{"formula": "V4AlSn", "sg": "Cmmm", "xc": "r²SCAN", "interband ε2 (0.5 eV)": 11, "interband ε2 (0.75 eV)": 15, "interband ε2 (1 eV)": 17, "interband ε2 (1.25 eV)": 17, "interband ε2 (1.5 eV)": 20, "interband ε2 (2 eV)": 25}